DFT results

formula	symmetry	theory	average nearest-neighbor distance at the 7-coordinate Cr site [Å]
monoclinic chromium cobalt nickel boride (CrCoNi₂B₄)	Pm	PBE	2.151